When an N atom (in C6H18HfN3; bonded to 2 C and Hf, and to Hf of the surface) of the adsorbed product of the step N-H* + Hf(NMe2)4 → N-Hf(NMe2)3* + HNMe2 on amine-functionalized monoclinic HfO2(001) bearing 3.8 bridging NH2 and 3.8 bridging OH groups per square nanometer (θ = 0.95 nm⁻²) is calculated with r2SCAN ΔSCF on r2SCAN+rVV10 geometries (remark: not checked against measurements; the surface is metastable, as it has a lower form; the product may have lower forms), the N 1s CLS vs. the N site with one Hf and 2 C as bonded neighbours in gas-phase TDMAHf is -0.74 eV, the ΔBE_initial(N 1s) relative to N bound to 2 C and Hf in gas-phase TDMAHf is 0.34 eV and the ΔBE_final-state(N 1s) vs. N bonded to 2 C and Hf in Hf(NMe2)4(g) is -1.08 eV.
We ran HSE06 ΔSCF on an N atom (bonded to 3 Si at 1.71 to 1.84 Å; 2.4 Å from the defect's centre; 3.0 Å into the amorphous Si3N4 from the interface) at interstitial H (charge -1; 1.1 Å into the amorphous Si3N4 from the interface) in a stack of Si3N4 on Si(001) (remark: atoms' shifts narrowly missed their lab check; one small model of the interface) and found that its XPS binding-energy shift of N 1s from the same atom's defect-free value is -1.25 eV.